When Sc2Ir3In (P-3m1) is calculated with r2SCAN, the mean Bader basin volume (Sc) is 9.3 Å³, the mean Bader basin volume (Ir) is 22.1 Å³ and the mean Bader basin volume (In) is 14.3 Å³.
When FeGeOS (Pca21) is calculated with r2SCAN, the mean Bader basin volume (Fe) is 12.1 Å³, the mean Bader basin volume (Ge) is 18.8 Å³, the mean Bader basin volume (O) is 13.9 Å³ and the mean Bader basin volume (S) is 24.5 Å³.
When Nd6N3S4Cl (Pnma) is calculated with r2SCAN, the mean Bader basin volume (Nd) is 19.4 Å³, the mean Bader basin volume (N) is 18.4 Å³, the mean Bader basin volume (S) is 29.4 Å³ and the mean Bader basin volume (Cl) is 26.2 Å³.
When Ag3Bi (P63/mmc) is calculated with r2SCAN, the mean Bader basin volume (Ag) is 18.8 Å³ and the mean Bader basin volume (Bi) is 25.6 Å³.